Calculated properties

According to HSE03, Pb5Si3Ge2 (space group Cm) has an average volume per atom of 30.4 Å³ per atom.
At the DD-RSH-CAM level, tetragonal VNO$_{5}$ (space group P4/nmm, #129) shows an energy at which optical absorption first reaches 10 per micrometre of 4.657 eV, a reflectance (589 nm) of 12.57 %, a n at 589 nm of 2.099, an absorption index k at 589 nm of 0.000, a n at 193 nm of 2.454 and an absorption index k at 193 nm of 0.666.
According to GGA-PBEsol, cubic trisilver arsenate (Ag$_{3}$AsO$_{4}$) (space group P-43n, #218) has an electronic DOS in a window of about ±0.4 eV centered on the Fermi energy of 0.318 states/eV per atom.
At the DFT-LDA level, orthorhombic NbRu$_{4}$Al$_{3}$ (space group Cmmm, #65) ((100) in-plane biaxial strain of +1.6%) shows an electronic DOS in a window of about ±0.2 eV centered on the Fermi energy of 0.510 states/eV per atom.